DFT results

magnesium in place of an titanium atom in amorphous Ti35Al15N50 (averaged over sites) was studied in PBEsol on r²SCAN geometries (remark: not checked against measurements; a learned potential made the glass; some hops end in hardly any well; sites were chosen for an easy hop of the host's atom), where its hopping barrier to a neighbouring vacant Ti site equals 0.32 eV.